DFT results

| compound | case | method | remark | log10(k∞/cm³ molecule⁻¹ s⁻¹) at 100 °C | log10(k∞/cm³ molecule⁻¹ s⁻¹) at 200 °C | log10(k∞/cm³ molecule⁻¹ s⁻¹) at 300 °C | log10(k∞/cm³ molecule⁻¹ s⁻¹) at 400 °C |
|---|---|---|---|---|---|---|---|
| gas-phase oxidative addition Rh(C2H4)(acac) + H2O → RhH(C2H4)(acac)(OH) | acac: acetylacetonate | transition-state theory with Eckart tunneling on r2SCAN-D4//ωB97X-D3(BJ) | the same calculation in ωB97M-V missed its lab check on rates; may be far slower at low pressure | -11.0 | -11.5 | -11.8 | -12.1 |